Formula; Symmetry; Functional; Calculated Eg^dir [eV]
VSe2I2; C2/m; HSE; 2.04